First-principles data

tetragonal Nb₅CrMn₄ intermetallic (P4/mmm, No. 123), (1 1 0)-oriented surface, 8.6 Å film by r2SCAN+rVV10 (remark: doubtful: it includes the strain energy of another functional's geometry) → γ_surf 2.63 J/m2
rhombohedral barium osmium fluoride (BaOsF₆) (R3̄m, No. 166) by LDA → max. atomic spin moment m_s 1.535 Bohr magnetons
tetragonal rubidium lithium selenide (RbLiSe) (P4/nmm, No. 129), neutral Hᵢ, 24-atom cell by PBEsol → cell spin magnetic moment 1 Bohr magnetons
triclinic Be₂Si₂PSbAs₂ (P1, No. 1) by MACE-MPA-0 (machine-learned potential) → highest zone-center phonon frequency of the computed cell 571.5 cm⁻¹
tetragonal Fe₄Co₃Pd intermetallic (I4/mmm, No. 139) by PBEsol+SOC → net magnetization 2.02 Bohr magnetons per atom
CaZnSbH (R-3m) by MACE-MPA-0 (machine-learned potential) → cell volume per atom 20.9 Å3/atom
monoclinic RuIr₃Co intermetallic (C2/m, No. 12), (0 0 1)-oriented surface, 10.1 Å film by SevenNet-0 (machine-learned potential) → γ_surf 2.55 J/m2
orthorhombic tantalum germanide (Ta₂Ge) (Pnma, No. 62), (1 0 0)-oriented surface, 13.6 Å film by PBEsol → γ_surf 3.18 J/m2
4H hexagonal Ag, (112̄0)-oriented surface, 4.3 Å film by SCAN+rVV10 (remark: doubtful: it includes the strain energy of another functional's geometry) → γ_surf 1.32 J/m2 [experiment: Ag (Fm-3m): mean surface energy 1.14 J/m²]
trigonal LaAu₂ZnGa₂ intermetallic (P3̄m1, No. 164), (112̄0)-oriented surface, 8.8 Å film by r2SCAN → WF 3.97 eV
hexagonal strontium iridium nitride (Sr₃IrN₃) (P6₃/m, No. 176) by PBEsol → mean density of states in a window of roughly ±0.4 eV centred on E_F 0.618 states/eV per atom
rhombohedral indium manganese molybdenum oxide (In₂MnMoO₆) (R3, No. 146) by PBEsol → mean density of states in a window of roughly ±0.4 eV centred on E_F 0.323 states/eV per atom, degree of spin polarisation around E_F 79.44 %, max. atomic spin moment m_s 4.254 Bohr magnetons
HfTi3Br10I2 (Cm) by r2SCAN (remark: doubtful) → mean density of states in a window of roughly ±0.4 eV centred on E_F 0.335 states/eV per atom, degree of spin polarisation around E_F 33.34 %, max. atomic spin moment m_s 1.093 Bohr magnetons
Sc4STe5 (C2/m), (010) surface, 7.8 Å film by r2SCAN+SOC (remark: doubtful: it includes the strain energy of another functional's geometry) → γ_surf 0.53 J/m2
orthorhombic scandium molybdenum nitride (Sc₇MoN₈) (Fmmm, No. 69), close pair by BEEF-vdW → mean density of states in a window of roughly ±0.4 eV centred on E_F 0.130 states/eV per atom
tetragonal Ti₂GeO₆ (P4₂/mnm, No. 136), (0 0 1)-oriented surface, 13.2 Å film by PBEsol → ionisation energy 5.89 eV
In2PSb (Amm2), (110) surface, 6.4 Å film by N12 → computed bandgap 0.00 eV
tetragonal lanthanum bismuth telluride (La₄BiTe₇) (P4̄m2, No. 115), neutral Vac_Te (site 4 of 5), 24-atom cell, from the pure elements by HSE06 (remark: doubtful: it includes the strain energy of another functional's geometry) → energy of formation 3.60 eV
rhombohedral barium arsenide (Ba₃As) (R3̄m, No. 166), (112̄0)-oriented surface, 6.9 Å film by HSE12s → mean density of states in a window of roughly ±0.2 eV centred on E_F 0.698 states/eV per atom
tetragonal Sr₄Mg₃Ag intermetallic (P4/mmm, No. 123), (1 1 0)-oriented surface, 11.4 Å film by HISS → WF 2.77 eV
Ta3PbS6 (P63/mcm), Sb substituting for Ta (site 1 of 2), 1 in 12 by r2SCAN+rVV10+SOC → substitution energy E_sub 5.01 eV
monoclinic CrWMo₂Ta₂N₆ (Cm, No. 8) by r2SCAN → mean density of states in a window of roughly ±0.4 eV centred on E_F 0.390 states/eV per atom, Ta₂Mo₃CrN₆–Ta₂W₃CrN₆ mixing energy (C2/m endmembers as reference) 1.241 meV atom⁻¹
orthorhombic Cu₂AsSe₂S (Cmc2₁, No. 36) by HSE06 → computed bandgap 0.00 eV
ScLiSi₂O₆ pyroxene (C2/c, No. 15), (0 0 1)-oriented surface, 10.1 Å film by MS-PBEl → computed bandgap 3.33 eV
Fe13Co2Ni (P4/mmm), Mn substituting for Co (site 1 of 2), 1 in 4 by MACE-MPA-0 (machine-learned potential) → substitution energy E_sub 0.22 eV
tetragonal molybdenum gallium selenide (Mo₄GaSe₈) (I4̄m2, No. 119) by BEEF-vdW (remark: doubtful: the cell's symmetry or starting geometry may have kept it from a lower structure) → mean density of states in a window of roughly ±0.4 eV centred on E_F 0.533 states/eV per atom, degree of spin polarisation around E_F -14.24 %
Zn7S6Se (Imm2) by B3PW91 → computed largest gap near E_F 3.311 eV, computed E_LUMO − E_HOMO 3.311 eV
tetragonal MgGa₃ intermetallic (I4/mmm, No. 139), neutral Vac_Ga (site 1 of 2), 36-atom cell, Mg-rich by LDA (remark: doubtful: it includes the strain energy of another functional's geometry) → energy of formation 0.28 eV
trigonal potassium copper iridium hydride (K₂CuIrH₆) (P3̄m1, No. 164) by r2SCAN+D3(BJ) → computed bandgap 2.04 eV
orthorhombic Pd₅AuAg₂ intermetallic (Pbam, No. 55), neutral Au_Pd (site 1 of 3), 32-atom cell, from the pure elements by r2SCAN → energy of formation -0.12 eV
tetragonal strontium palladium gallium silicide (SrPd₂GaSi) (P4/nmm, No. 129), (1 0 0)-oriented surface, 6.4 Å film by LDA → mean density of states in a window of roughly ±0.2 eV centred on E_F 0.553 states/eV per atom
cubic iridium oxide (IrO₂) (Pa3̄, No. 205), Zn_Ir, 1 in 16 by OFR2 → mean density of states in a window of roughly ±0.4 eV centred on E_F 0.597 states/eV per atom